Computed values

wurtzite GaN (space group P63mc), Fe on Ga's site next to Zn on Ga's site, charge 0, spin 2, about C1 symmetry, nucleus: Ga with 4 N at 1.94 to 1.97 Å, 3.21 Å from the atom with the most spin; HSE06 hybrid DFT (remark: the isotropic part lacks core polarization); ⁶⁹Ga principal hyperfine coupling constant (smallest in magnitude): 11.4 MHz; ⁶⁹Ga principal hyperfine coupling constant (second largest in magnitude): 12.2 MHz; largest-magnitude principal value of the ⁶⁹Ga hyperfine tensor: 15.8 MHz